Simulation summary

[HSE06 hybrid DFT] monoclinic HfO2 (P2_1/c, #14), Hf self-interstitial (Hf_i), charge -1, spin 1/2, about C1 symmetry, nucleus: Hf with 6 O at 2.11 to 2.50 Å and 3 Hf at 2.61 to 2.84 Å, part of the defect and with the most spin (remark: hardly checked against measurements for such a metal; the orbital term is left out, and may be large; the isotropic part lacks core polarization): smallest-magnitude principal value of the ¹⁷⁷Hf hyperfine tensor = 107 MHz, principal component of A(¹⁷⁷Hf) with the second-largest magnitude = 114 MHz, principal component of A(¹⁷⁷Hf) with the largest absolute value = 198 MHz